Computed values

DFT (PBE) run on chalcopyrite MgSiAs2 in I-42d (remark: without LO-TO splitting) finished: highest zone-center phonon = 377 cm-1